DFT results

When ordered CoTa<sub>2.5</sub>Nb<sub>0.5</sub>S<sub>6</sub> in P321 is calculated with LAK (remark: doubtful: it includes the strain energy of another functional's geometry), the mixing enthalpy with respect to P6322 CoTa<sub>3</sub>S<sub>6</sub> and P6322 CoNb<sub>3</sub>S<sub>6</sub> is -1.508 meV/atom.